First-principles data

We ran TPSS on CCrV in P3m1 (in the HfCrC lattice) and found that its mean density of states in a window of roughly ±0.2 eV centred on EF is 0.733 states/eV per atom and its avg. Fermi velocity vF is 2.559 10⁵ m/s. We ran r2SCAN+SOC on In2La5N2Sc in I4/mmm and found that its mean density of states in a window of roughly ±0.2 eV centred on EF is 0.503 states/eV per atom. When CTi2V in P63/mmc is calculated with LDA (VWN), the mean density of states in a window of roughly ±0.2 eV centred on EF is 1.128 states/eV per atom. We ran r2SCAN-L on Bi3Ca2 in Immm and found that its mean density of states in a window of roughly ±0.2 eV centred on EF is 0.435 states/eV per atom. When Al2Pd in Fm-3m (sheared by +6.75% between the [110] and [001] axes) is calculated with PBEsol, the mean density of states in a window of roughly ±0.2 eV centred on EF is 0.384 states/eV per atom, the avg. Fermi velocity vF is 10.34 10⁵ m/s, the energy difference ΔE with respect to the unstrained lattice is 8.867 meV/atom and the shear component of the stress tensor is 2.649 GPa. When Pt2SSe5Zr in P3m1 is calculated with LDA (VWN), the mean density of states in a window of roughly ±0.2 eV centred on EF is 0.134 states/eV per atom. We ran LDA on NTi (biaxially strained by +1% in the (111) plane) and found that its mean density of states in a window of roughly ±0.2 eV centred on EF is 0.400 states/eV per atom, its avg. Fermi velocity vF is 7.274 10⁵ m/s, its energy difference ΔE with respect to the unstrained lattice is 3.384 meV/atom and its half-trace of the in-plane stress tensor (compression negative) is 5.999 GPa. We ran r2SCAN on Au2CuMg3 in Cmmm (in the Mg3Ir2Cu lattice) and found that its mean density of states in a window of roughly ±0.2 eV centred on EF is 0.250 states/eV per atom. When inverse perovskite InLa3O (at 1.5 GPa) is calculated with PBEsol, the mean density of states in a window of roughly ±0.2 eV centred on EF is 0.612 states/eV per atom. We ran LDA on PdSi in P213 (in the PdGa lattice) and found that its mean density of states in a window of roughly ±0.2 eV centred on EF is 0.359 states/eV per atom. When Ru7Rh in Fmm2 is calculated with LDA, the mean density of states in a window of roughly ±0.2 eV centred on EF is 0.777 states/eV per atom. We ran r2SCAN on CSi4 in C2/m and found that its mean density of states in a window of roughly ±0.2 eV centred on EF is 0.060 states/eV per atom. We ran r2SCAN on CuRhTi in I4mm and found that its mean density of states in a window of roughly ±0.2 eV centred on EF is 0.413 states/eV per atom, its avg. Fermi velocity vF is 3.044 10⁵ m/s, its Drude plasma energy ħω_p averaged over directions is 3.100 eV, its basal-plane Drude plasma energy ħω_p is 3.144 eV, its intraband plasma frequency ωp (E ∥ c) is 3.012 eV and its direction-averaged ρλ is 22.82 10⁻¹⁶ Ω m². We ran HSE06 on infinite-layer CaCuO2 (+2% axial strain in the [100] direction) and found that its mean density of states in a window of roughly ±0.2 eV centred on EF is 0.141 states/eV per atom, its energy difference ΔE with respect to the unstrained lattice is 2.543 meV/atom and its uniaxial normal stress (compression negative) is 3.482 GPa. When Co4ScZr in F-43m is calculated with r2SCAN+rVV10, the mean density of states in a window of roughly ±0.2 eV centred on EF is 1.009 states/eV per atom. When Mo2Ta3W in P4/mmm is calculated with SCAN, the mean density of states in a window of roughly ±0.2 eV centred on EF is 0.630 states/eV per atom.